ZrCo6Al5 (Cmmm, #65) by DFT (r2SCAN) → electric field gradient Vzz at Zr 0.44 ×10²¹ V/m², EFG asymmetry parameter η at the Zr site 0.30, absolute value of the nuclear quadrupole coupling constant of zirconium 1.89 MHz, highest nuclear quadrupole resonance frequency of zirconium 0.557 MHz
Hf4Co2Al5 (P2/m, #10) by DFT (r2SCAN) → electric field gradient Vzz at Co 8.00 ×10²¹ V/m², EFG asymmetry parameter η at the Co site 0.37, absolute value of the nuclear quadrupole coupling constant of cobalt 81.2 MHz, highest nuclear quadrupole resonance frequency of cobalt 17.2 MHz
GdOs2Si2 (I4/mmm, #139) by DFT (r2SCAN) → electric field gradient Vzz at Gd -19.9 ×10²¹ V/m², EFG asymmetry parameter η at the Gd site 0.00, absolute value of the nuclear quadrupole coupling constant of gadolinium 610 MHz, highest nuclear quadrupole resonance frequency of gadolinium 305 MHz, electric field gradient Vzz at Si 1.95 ×10²¹ V/m², EFG asymmetry parameter η at the Si site 0.00
NaIBr (C2/m, #12) by r2SCAN+rVV10 → electric field gradient Vzz at Na 0.45 ×10²¹ V/m², EFG asymmetry parameter η at the Na site 0.02, absolute value of the nuclear quadrupole coupling constant of sodium 1.14 MHz, highest nuclear quadrupole resonance frequency of sodium 0.569 MHz, electric field gradient Vzz at I 129 ×10²¹ V/m², EFG asymmetry parameter η at the I site 0.01
Zr2Rh5Ge (Pbam, #55) by DFT (r2SCAN) → electric field gradient Vzz at Zr -1.85 ×10²¹ V/m², EFG asymmetry parameter η at the Zr site 0.80, absolute value of the nuclear quadrupole coupling constant of zirconium 7.86 MHz, highest nuclear quadrupole resonance frequency of zirconium 2.15 MHz, electric field gradient Vzz at Ge 5.61 ×10²¹ V/m², EFG asymmetry parameter η at the Ge site 0.82
Zr2TaAl2 (P4/mbm, #127) by DFT (r2SCAN) → electric field gradient Vzz at Zr -1.34 ×10²¹ V/m², EFG asymmetry parameter η at the Zr site 0.77, absolute value of the nuclear quadrupole coupling constant of zirconium 5.72 MHz, highest nuclear quadrupole resonance frequency of zirconium 1.57 MHz, electric field gradient Vzz at Ta 18.3 ×10²¹ V/m², EFG asymmetry parameter η at the Ta site 0.00
brownmillerite-type La2Co2O5 by r2SCAN+U → electric field gradient Vzz at La 15.0 ×10²¹ V/m², EFG asymmetry parameter η at the La site 0.37, absolute value of the nuclear quadrupole coupling constant of lanthanum 74.5 MHz, highest nuclear quadrupole resonance frequency of lanthanum 15.7 MHz
Ba2SeF2 (Fddd, #70) by r2SCAN+rVV10 → electric field gradient Vzz at Ba 8.78 ×10²¹ V/m², EFG asymmetry parameter η at the Ba site 0.15, absolute value of the nuclear quadrupole coupling constant of barium 50.1 MHz, highest nuclear quadrupole resonance frequency of barium 25.1 MHz, electric field gradient Vzz at Se -7.87 ×10²¹ V/m², EFG asymmetry parameter η at the Se site 0.28
C3HAg2N3O3 (C2/c) by r2SCAN+rVV10 → electric field gradient Vzz at H 2.68 ×10²¹ V/m², EFG asymmetry parameter η at the H site 0.19, absolute value of the nuclear quadrupole coupling constant of hydrogen 0.185 MHz, highest nuclear quadrupole resonance frequency of hydrogen 0.148 MHz
Ba6IrS2Br3 (C2/m) by r2SCAN+rVV10 → electric field gradient Vzz at S 0.99 ×10²¹ V/m², EFG asymmetry parameter η at the S site 0.37, absolute value of the nuclear quadrupole coupling constant of sulfur 1.66 MHz, highest nuclear quadrupole resonance frequency of sulfur 0.848 MHz
Ba3VS5 (Pnma, #62) by r2SCAN+rVV10 → electric field gradient Vzz at V 7.33 ×10²¹ V/m², EFG asymmetry parameter η at the V site 0.28, absolute value of the nuclear quadrupole coupling constant of vanadium 9.21 MHz, highest nuclear quadrupole resonance frequency of vanadium 1.96 MHz
ZnSn2As3 (Cc, #9) by r2SCAN+rVV10 → electric field gradient Vzz at Zn 1.35 ×10²¹ V/m², EFG asymmetry parameter η at the Zn site 0.99, absolute value of the nuclear quadrupole coupling constant of zinc 3.99 MHz, highest nuclear quadrupole resonance frequency of zinc 1.06 MHz
CrRh2Pt3 (Fddd, #70) by DFT (r2SCAN) → electric field gradient Vzz at Rh 1.96 ×10²¹ V/m², EFG asymmetry parameter η at the Rh site 0.36
La2YSe4 (Cmcm, #63) by r2SCAN+rVV10 → electric field gradient Vzz at La -3.34 ×10²¹ V/m², EFG asymmetry parameter η at the La site 0.53, absolute value of the nuclear quadrupole coupling constant of lanthanum 16.7 MHz, highest nuclear quadrupole resonance frequency of lanthanum 3.46 MHz, electric field gradient Vzz at Y 7.92 ×10²¹ V/m², EFG asymmetry parameter η at the Y site 0.94
Y4PTe3 (I4/mmm, #139) by r2SCAN+rVV10 → electric field gradient Vzz at P -4.13 ×10²¹ V/m², EFG asymmetry parameter η at the P site 0.00
C15H12BF4N3O (P-1, #2) by r2SCAN+rVV10 → electric field gradient Vzz at B 0.25 ×10²¹ V/m², EFG asymmetry parameter η at the B site 0.20, absolute value of the nuclear quadrupole coupling constant of boron 0.250 MHz, highest nuclear quadrupole resonance frequency of boron 0.126 MHz, electric field gradient Vzz at O -12.9 ×10²¹ V/m², EFG asymmetry parameter η at the O site 0.67
Mn2Co5SiB2 (P4/mbm, #127) by DFT (r2SCAN) → electric field gradient Vzz at B -0.24 ×10²¹ V/m², EFG asymmetry parameter η at the B site 0.36, absolute value of the nuclear quadrupole coupling constant of boron 0.234 MHz, highest nuclear quadrupole resonance frequency of boron 0.120 MHz
Y2Cu3AgGe4 (P-4m2, #115) by DFT (r2SCAN) → electric field gradient Vzz at Y 3.34 ×10²¹ V/m², EFG asymmetry parameter η at the Y site 0.03, electric field gradient Vzz at Ag -1.45 ×10²¹ V/m², EFG asymmetry parameter η at the Ag site 0.00
InGaHfF6 (C2, #5) by DFT (r2SCAN) → electric field gradient Vzz at In 2.40 ×10²¹ V/m², EFG asymmetry parameter η at the In site 0.69, absolute value of the nuclear quadrupole coupling constant of indium 44.8 MHz, highest nuclear quadrupole resonance frequency of indium 7.16 MHz, electric field gradient Vzz at Ga -4.33 ×10²¹ V/m², EFG asymmetry parameter η at the Ga site 0.91
La2Au4Zn3Al (P-4m2, #115) by DFT (r2SCAN) → electric field gradient Vzz at La 4.06 ×10²¹ V/m², EFG asymmetry parameter η at the La site 0.76, absolute value of the nuclear quadrupole coupling constant of lanthanum 20.2 MHz, highest nuclear quadrupole resonance frequency of lanthanum 4.07 MHz, electric field gradient Vzz at Al -0.62 ×10²¹ V/m², EFG asymmetry parameter η at the Al site 0.00
Ba3CaAg4 (P4/mmm) by DFT (r2SCAN) → electric field gradient Vzz at Ca 2.99 ×10²¹ V/m², EFG asymmetry parameter η at the Ca site 0.00, absolute value of the nuclear quadrupole coupling constant of calcium 2.95 MHz, highest nuclear quadrupole resonance frequency of calcium 0.632 MHz
CoPd6Cu (Fm-3m, #225) by DFT (r2SCAN) → electric field gradient Vzz at Co 0.00 ×10²¹ V/m², electric field gradient Vzz at Pd -1.09 ×10²¹ V/m², EFG asymmetry parameter η at the Pd site 0.73, absolute value of the nuclear quadrupole coupling constant of palladium 17.3 MHz, highest nuclear quadrupole resonance frequency of palladium 4.79 MHz, electric field gradient Vzz at Cu 0.00 ×10²¹ V/m²
CrFe2AlC (P4/mmm, #123) by DFT (r2SCAN) → electric field gradient Vzz at Cr -12.2 ×10²¹ V/m², EFG asymmetry parameter η at the Cr site 0.02, absolute value of the nuclear quadrupole coupling constant of chromium 44.3 MHz, highest nuclear quadrupole resonance frequency of chromium 22.2 MHz, electric field gradient Vzz at Fe -10.3 ×10²¹ V/m², EFG asymmetry parameter η at the Fe site 0.25
BaPd(SeO3)2 (C2/c) by DFT (r2SCAN) → electric field gradient Vzz at Ba 5.04 ×10²¹ V/m², EFG asymmetry parameter η at the Ba site 0.63, absolute value of the nuclear quadrupole coupling constant of barium 28.8 MHz, highest nuclear quadrupole resonance frequency of barium 15.3 MHz, electric field gradient Vzz at Se -34.1 ×10²¹ V/m², EFG asymmetry parameter η at the Se site 0.12